Simulation summary

According to PBE0, Cs2KTeH [No. 123] (remark: doubtful: it includes the strain energy of another functional's geometry) has a K3TeH–Cs3TeH mixing energy (Pm-3m endmembers as reference) of 29.01 meV/atom.